{"formula": "monoclinic Hf0.5Zr0.5O2, space group P21/c, with Ti substituted on 9.38% of the cation sublattice", "case": "cell and ions relaxed to zero stress, single Zr15Hf14Ti3O64 SQS cell", "xc": "r²SCAN+rVV10", "mean Born effective charge of Ti [e]": 5.12, "mean Born effective charge of Hf [e]": 5.23, "mean Born effective charge of Zr [e]": 5.29, "mean Born effective charge of O [e]": -2.62}
{"formula": "polar o-Hf0.5Zr0.5O2 with 6.25% of the cations replaced by Ti", "case": "(111) film, -1% biaxial strain, one Hf15Zr15Ti2O64 SQS", "xc": "r²SCAN+rVV10", "mean Born effective charge of Ti [e]": 5.21, "mean Born effective charge of Hf [e]": 5.27, "mean Born effective charge of Zr [e]": 5.35, "mean Born effective charge of O [e]": -2.65}
{"formula": "polar o-ZrO2 with 6.25% of the cations replaced by Ti", "case": "(001) film, 0% biaxial strain, one Zr30Ti2O64 SQS", "xc": "r²SCAN+rVV10", "mean Born effective charge of Ti [e]": 5.31, "mean Born effective charge of Zr [e]": 5.40, "mean Born effective charge of O [e]": -2.70}
{"formula": "polar orthorhombic (Pca21) Hf0.5Zr0.5O2 with Ti on 12.5% of the cation sites", "case": "(001) film at +2% biaxial strain, one quasi-random Hf14Zr14Ti4O64 cell", "xc": "r²SCAN+rVV10", "mean Born effective charge of Ti [e]": 5.37, "mean Born effective charge of Hf [e]": 5.32, "mean Born effective charge of Zr [e]": 5.36, "mean Born effective charge of O [e]": -2.67}
{"formula": "monoclinic HfO2, space group P21/c, with Ti substituted on 6.25% of the cation sublattice", "case": "lattice-matched to the polar phase's (111) plane under 0% biaxial strain, own minimum-energy orientation, cation disorder from a single Hf30Ti2O64 SQS", "xc": "r²SCAN+rVV10", "remark": "the monoclinic phase is strongly distorted", "mean Born effective charge of Ti [e]": 5.23, "mean Born effective charge of Hf [e]": 5.23, "mean Born effective charge of O [e]": -2.61}
{"formula": "tetragonal (P42/nmc) HfO2 with Ti on 12.5% of the cation sites", "case": "clamped to the polar phase's (001) plane at 0% biaxial strain, in its own lowest orientation, one quasi-random Hf28Ti4O64 cell", "xc": "r²SCAN+rVV10", "remark": "the tetragonal cell is distorted, and is tetragonal only on average", "mean Born effective charge of Ti [e]": 5.22, "mean Born effective charge of Hf [e]": 5.28, "mean Born effective charge of O [e]": -2.64}